Compound & System & Method & Longest C-C bond length within the adsorbate [Å] \\
\hline
chd adsorbed on Ru(0001) precovered with 3.1 Me-amd per nm² & 1.59 nm² cell, Me-amd: N,N'-dimethylacetamidinate, chd: 1,3-cyclohexadiene & rev-vdW-DF2 & 1.53 \\